DFT results

MgPd₅As (space group P4/mmm) / DFT-r2SCAN / formation energy: -0.53 eV/atom